Calculated properties

Q: What does GGA-PBEsol give for RuW2AlN4 (P3m1, trigonal) (remark: without LO-TO splitting)?
A: The ω_max(Γ) is 798 1/cm.

Q: What does PET-MAD-S 1.6 (machine-learned potential) give for TiV5W2 (I4/mmm, tetragonal) (remark: without LO-TO splitting)?
A: The ω_max(Γ) is 280 1/cm.

Q: What does PET-MAD-S 1.6 (machine-learned potential) give for SrMgPtGe2 (I-4m2, tetragonal) (+2.25% biaxial strain in the (001) plane, other dimensions held)?
A: The strain energy is 9.589 meV/atom and the average in-plane stress (tensile positive) is 3.229 GPa.

Q: What does GGA-PBEsol give for W5Nb3 (P-4m2, tetragonal)?
A: The elastic modulus C44 is 40.40 GPa, the Voigt-Reuss-Hill Poisson ratio ν_VRH is 0.369, the polycrystalline P-wave velocity is 4.884 km/s, the shear sound speed (polycrystalline) is 2.227 km/s and the Θ_D (elastic) is 292.7 K.